Task: estimate the DFT-r2SCAN result for a two-dimensional structure of NpO5S (ε_biax = +2.4% in plane).
Answer: maximum atom-resolved spin moment 1.128 Bohr magnetons

Task: estimate the DFT-PBEsol result for CuH3K [P6_3/mmc, no. 194].
Answer: heat of formation -0.07 eV per atom

Task: estimate the DFT-HSE06 result for SnGeTe2 [R-3m].
Answer: calculated band gap 0.28 eV

Q: What does DFT-PBEsol give for Mn4VW [P-3m1, no. 164]?
A: The electronic DOS in a window of about ±0.4 eV centered on the Fermi energy is 1.374 states/eV per atom, the shear modulus (VRH average) is 105.6 GPa, the Hill-averaged Young's modulus is 283.5 GPa, the elastic stiffness coefficient c11 is 450.7 GPa, the elastic stiffness coefficient c12 is 237.6 GPa and the elastic stiffness coefficient c13 is 210.4 GPa.

Task: estimate the TM result for GeNO2Y [Imma, no. 74].
Answer: conduction-band effective mass 0.68 m_e

Q: What does GFN1-xTB (tight binding) give for GaAl2P3 [Cc] (+2% uniaxial strain along [100])?
A: The energy relative to the unstrained structure is 2.662 meV per atom and the uniaxial normal stress (compression negative) is 1.987 GPa.

Q: What does HLE17 give for O4TaYb [I4_1/amd, no. 141]?
A: The conduction-band effective mass is 1.14 m_e.

Task: estimate the DFT-r2SCAN result for CsKNa2Te2 [I-4m2, no. 119].
Answer: cell volume per atom 38.0 Å³/atom